DFT results

Calculations on the (10-10) surface of Y3PBi2 (P-3m1) (10.9 Å film) with PBEsol yield a work function Φ of 3.45 eV.